DFT results

* amorphous Ga-Zn mixed oxide with a molar Ga-to-Zn ratio of 1:2, O atom (bonded to 1 Ga and 3 Zn; 3.86 Å from the defect) at an O vacancy (charge 0; the missing O was bonded to 1 Ga and 3 Zn; nearest metals Zn at 1.4 Å, Zn at 1.8 Å, Zn at 1.8 Å, Ga at 3.2 Å and Zn at 3.2 Å): LAK on r2SCAN geometries (remark: such values missed their lab check; a learned potential made the glass; includes a lasting rearrangement of the glass) ¹⁷O QCC (C_Q) 1.20 MHz
* Se_S + V_S pair on opposite faces of a free-standing 2H-WS₂ monolayer: r2SCAN+rVV10 (remark: a lower bound, as the guest's own compounds aren't counted; not checked against measurements) ΔHf(q = 0), W-rich, Se referenced to its elemental solid 1.07 eV, ΔHf(q = 0), S-rich, Se referenced to its elemental solid 3.62 eV